{"formula": "Cs2CaMg2Te4", "sg": "C2/m", "xc": "r2SCAN", "remark": "doubtful", "conduction-band effective mass [mₑ]": 0.42}